First-principles data

Ge$_{4}$Ni$_{5}$PdPt (P3m1, no. 156); r2SCAN; density of states N(E) averaged over approximately E$_{F}$ ± 0.4 eV 0.524 states/eV per atom
rutile-type iridium dioxide, Sc$_\text{Ir}$ center, 1 in 8; r2SCAN; density of states N(E) averaged over approximately E$_{F}$ ± 0.4 eV 0.462 states/eV per atom
Ba$_{2}$LaO$_{6}$Ru (P$\bar{1}$, no. 2), Y$_\text{Ba}$ center, 1 in 6; HISS (remark: not the ground state; doubtful: differences from other cells or methods may come from unequal k-meshes, smearings or other settings); largest single-site spin moment (m$_{max}$) 1.999 Bohr magnetons
magnesium silicide (Pnma, no. 62); rev-vdW-DF2; density of states N(E) averaged over approximately E$_{F}$ ± 0.4 eV 0.218 states/eV per atom